* Co<sub>5</sub>AlIn<sub>2</sub> (I4/mmm, tetragonal): r²SCAN density 8.630 g/cm³, mean distance to the nearest neighbour 2.583 Å, lattice constant a 5.935 Å, lattice constant c 6.023 Å, mean distance from Al to its 8 nearest neighbours 2.583 Å, mean distance from In to its 8 nearest neighbours 2.583 Å
* AuSbO<sub>4</sub> (C2/c, monoclinic): r²SCAN density 6.389 g/cm³, mean distance to the nearest neighbour 1.961 Å, lattice constant a 8.677 Å, lattice constant b 7.053 Å, lattice constant c 6.515 Å, β of the conventional cell 93.79 °